Simulation summary

| crystal | space group | case | theory | remark | result |
|---|---|---|---|---|---|
| cubic Sc2O3 | Ia-3 | Mg on Sc's site, in its lowest form at each charge | HSE06 hybrid DFT | not checked against measurements | lowest principal value of the defect elastic dipole, q = -1, Fermi energy at the valence-band maximum (expansion positive) -1.3 eV; middle eigenvalue of the elastic dipole tensor, charge state -1, EF at the valence band maximum (positive for lattice expansion) -1.3 eV; maximum principal elastic dipole, charge -1, EF − E_VBM = 0 (positive for expansion) -0.1 eV |
| 3C-silicon carbide | - | Ge_{i}, in the energetically most favorable arrangement on its migration route | DFT (PBEsol) | not checked against measurements | lowest principal value of the defect elastic dipole, q = +4, Fermi energy at the valence-band maximum (expansion positive) 17.4 eV; middle eigenvalue of the elastic dipole tensor, charge state +4, EF at the valence band maximum (positive for lattice expansion) 18.4 eV; maximum principal elastic dipole, charge +4, EF − E_VBM = 0 (positive for expansion) 18.8 eV |
| B20 cobalt monosilicide | P213, No. 198 | Rh_{Co} | DFT (PBEsol) | not checked against measurements | algebraically smallest eigenvalue of Pij, the elastic dipole tensor (positive if the crystal expands) 7.3 eV; median of the three elastic dipole tensor eigenvalues (positive when the crystal tends to expand) 7.3 eV; largest principal value of the elastic dipole tensor (positive for lattice expansion) 8.5 eV |
| diamond-cubic germanium | Fd-3m, No. 227 | C_{i}, lowest formation energy configuration for each q | DD-r2SCAN | the spin is unsure | lowest principal elastic dipole moment at charge 0 (positive sign: defect expands the lattice) -2.7 eV; second-largest principal component of the elastic dipole tensor for charge state 0 (positive if the defect expands the lattice) 5.6 eV; maximum eigenvalue of the elastic dipole tensor Pij for q = 0 (positive = expansive) 15.3 eV |
| C11b molybdenum disilicide | - | S_{Si} | r2SCAN meta-GGA | not checked against measurements | algebraically smallest eigenvalue of Pij, the elastic dipole tensor (positive if the crystal expands) -2.8 eV; median of the three elastic dipole tensor eigenvalues (positive when the crystal tends to expand) 2.9 eV; largest principal value of the elastic dipole tensor (positive for lattice expansion) 2.9 eV |
| rock-salt magnesium oxide | - | N_{O}–H_{i} center, lowest formation energy configuration for each q | HSE06 hybrid DFT | not checked against measurements | lowest principal elastic dipole moment at charge 0 (positive sign: defect expands the lattice) 1.9 eV; second-largest principal component of the elastic dipole tensor for charge state 0 (positive if the defect expands the lattice) 7.3 eV; maximum eigenvalue of the elastic dipole tensor Pij for q = 0 (positive = expansive) 7.3 eV |
| α-alumina | R-3c, No. 167 | C_{O}–V_{O} center, lowest formation energy configuration for each q | DD-r2SCAN | not checked against measurements | lowest principal value of the defect elastic dipole, q = +2, Fermi energy at the valence-band maximum (expansion positive) -0.6 eV; middle eigenvalue of the elastic dipole tensor, charge state +2, EF at the valence band maximum (positive for lattice expansion) 6.0 eV; maximum principal elastic dipole, charge +2, EF − E_VBM = 0 (positive for expansion) 16.6 eV |
| HZO | Pc, No. 7 | Cu_{Hf}, ordered alloy, lowest-energy configuration for each charge state | HSE06 hybrid DFT | not checked against measurements | lowest principal value of the defect elastic dipole, q = -3, Fermi energy at the valence-band maximum (expansion positive) 4.5 eV; middle eigenvalue of the elastic dipole tensor, charge state -3, EF at the valence band maximum (positive for lattice expansion) 14.5 eV; maximum principal elastic dipole, charge -3, EF − E_VBM = 0 (positive for expansion) 16.7 eV |